We ran PBEsol on a neutral copper vacancy defect (next to 2 Cu and 10 Ni) in Ni₈Cu₃ (space group C2/m) (33-atom cell, Ni-rich) and found that its formation enthalpy is 1.8 eV.
When neutral copper on the platinum site in RuPt₂CuAl₂ (space group P4̄m2) (24-atom cell, from the pure elements) is calculated with r²SCAN, the formation enthalpy is 1.5 eV.
When a neutral W-on-Rh antisite in W3RhB3 (space group Cmcm) (42-atom cell, from the pure elements) is calculated with LDA (remark: doubtful: it includes the strain energy of another functional's geometry), the formation enthalpy is 1.0 eV.
When a neutral tin vacancy defect (4-fold site) in Co₃Sn₇ (space group Im3̄m) (40-atom cell, Co-rich) is calculated with PBEsol (remark: doubtful), the formation enthalpy is 1.1 eV.
When a neutral bismuth interstitial in Sc₆PtBi₂ (space group P31m) (27-atom cell, from the pure elements) is calculated with PBEsol, the formation enthalpy is 1.3 eV.
We ran HSE06 on a neutral Ba vacancy (site 1 of 2) in Ba3YFe2O9 (space group P-3m1) (30-atom cell, from the pure elements) (remark: doubtful: it includes the strain energy of another functional's geometry) and found that its formation enthalpy is 9.5 eV.
We ran PET-OMat-S (machine-learned potential) on a neutral iridium interstitial in Sc₂Ir₅P₂ (space group P4/mmm) (36-atom cell, from the pure elements) and found that its formation enthalpy is 4.0 eV.
When neutral lead on the selenium site (site 2 of 4) in Pb₆SnSe₇ (space group C2/m) (42-atom cell, from the pure elements) is calculated with HSE06 (remark: doubtful: it includes the strain energy of another functional's geometry), the formation enthalpy is 3.2 eV.
We ran MACE-MPA-0 (machine-learned potential) on a neutral interstitial boron atom in Pd₅HgAs (space group P4/mmm) (28-atom cell, from the pure elements) and found that its formation enthalpy is 0.6 eV.
We ran r²SCAN on a neutral Ga vacancy (5-fold site) in CaAuZnGa2 (space group Imm2) (25-atom cell, from the pure elements) and found that its formation enthalpy is 1.4 eV.
When a neutral interstitial oxygen atom in Ca₃Mg₃In₈ (space group C2/m) (28-atom cell, from the pure elements) is calculated with HSE06 (remark: doubtful: it includes the strain energy of another functional's geometry), the formation enthalpy is -4.5 eV.
When a neutral gallium vacancy defect (site 5 of 5) in ordered Ga₂.₅Al₀.₅N₂As (space group Cm) (36-atom cell, from the pure elements) is calculated with r2SCAN+rVV10, the formation enthalpy is 3.5 eV.
When a neutral Bi-on-Te antisite (next to 2 Bi and 1 Sb) in Bi5SbS4Te5 (space group P1) (30-atom cell, from the pure elements) is calculated with LDA (remark: doubtful: it includes the strain energy of another functional's geometry), the formation enthalpy is 0.5 eV.
We ran r²SCAN on neutral rhodium on the selenium site in NaRhSe₂ (space group R3̄m) (28-atom cell, from the pure elements) and found that its formation enthalpy is 3.4 eV.
When a neutral hafnium vacancy defect in Hf₃Ta₂Ge₃ (space group P6₃/mcm) (32-atom cell, from the pure elements) is calculated with PBEsol, the formation enthalpy is 2.8 eV.
We ran PBEsol on a neutral Zr vacancy (next to 2 Mg, 4 Sc and 6 Zr) in MgScZr2 (space group Pmm2) (32-atom cell, from the pure elements) and found that its formation enthalpy is 2.3 eV.